DFT results

Compound & Symmetry & Case & Method & Remark & Surface formation energy [J m⁻²] & lab value \\
\hline
AlGa$_{2}$NP$_{2}$ & P3m1, no. 156 & (11-20) slab, 7.3 Å film & PBE+D3(BJ) & doubtful: it includes the strain energy of another functional's geometry & 0.83 & - \\
AlGaTi$_{2}$ & Pmmm, no. 47 & (110) slab, 6.9 Å film & DFT (PBE) & - & 1.60 & - \\
GeSi$_{3}$W$_{2}$ & Cmmm, no. 65 & (010) slab, 11.9 Å film & DFT (LDA) & doubtful: it includes the strain energy of another functional's geometry & 2.55 & - \\
C$_{2}$Ca-II & C2/c, no. 15 & (010) slab, 6.1 Å film & DFT (r2SCAN) & - & 0.99 & - \\
MgCuAl2 & Cmcm & (001) surface, 7.0 Å film & rev-vdW-DF2 & doubtful: it includes the strain energy of another functional's geometry & 1.50 & - \\
O$_{4}$TiW & Pmma, no. 51 & (100) slab, 5.9 Å film & SevenNet-l3i5 (machine-learned potential) & - & 0.63 & - \\
dhcp Co & P6$_{3}$/mmc, no. 194 & (0001) slab, 4.0 Å film & DFT (PBE) & doubtful: it includes the strain energy of another functional's geometry & 2.06 & Co (Fm-3m): mean surface energy 2.282 J/m² (high temperature, near melting point) \\
Hg$_{2}$SeTe & Pmc2$_{1}$, no. 26 & (110) slab, 11.6 Å film & PET-MAD-S 1.6 (machine-learned potential) & - & 0.16 & - \\